r2SCAN+U predicts that Na2Ni3P2O10H2 (space group #12) has a Na-projected mean phonon frequency of 139 cm^-1, a Ni-projected mean phonon frequency of 229 cm^-1, a H-projected mean phonon frequency of 1706 cm^-1, a P-projected mean phonon frequency of 633 cm^-1 and an O-projected mean phonon frequency of 499 cm^-1.
r²SCAN gives InSc3N2 (space group #194) a Sc-projected mean phonon frequency of 265 cm^-1, an In-projected mean phonon frequency of 102 cm^-1 and a N-projected mean phonon frequency of 463 cm^-1.
r2SCAN+rVV10 predicts that Bi2AgO3F (space group #11) has an Ag-projected mean phonon frequency of 97 cm^-1, a Bi-projected mean phonon frequency of 105 cm^-1, an O-projected mean phonon frequency of 360 cm^-1 and a F-projected mean phonon frequency of 200 cm^-1.
r2SCAN+U predicts that TiCoTeO6 (space group #163) has a Co-projected mean phonon frequency of 168 cm^-1, a Ti-projected mean phonon frequency of 308 cm^-1, a Te-projected mean phonon frequency of 247 cm^-1 and an O-projected mean phonon frequency of 471 cm^-1.